Calculated properties

* BaCaMg4Bi4 (P2/m): r2SCAN+rVV10 lowest optical phonon frequency 50 1/cm, maximum phonon frequency ω_max at Γ (with NAC) 257 1/cm, frequency of Ca vibrating in phase with its periodic images 129 1/cm
* LaI2Br (Cmcm, orthorhombic): r2SCAN+rVV10 lowest optical phonon frequency 48 1/cm, highest phonon frequency 179 1/cm
* molybdomenite (lead selenite): r2SCAN+rVV10 lowest optical phonon frequency 55 1/cm, maximum phonon frequency ω_max at Γ (with NAC) 810 1/cm, total hyperbolic bandwidth 405 1/cm, frequency of the softest polar mode 64 1/cm
* ZrCl4 (Cmmm): r2SCAN+D4 lowest optical phonon frequency 19 1/cm, maximum phonon frequency ω_max at Γ (with NAC) 432 1/cm, total hyperbolic bandwidth 250 1/cm, frequency of the softest polar mode 63 1/cm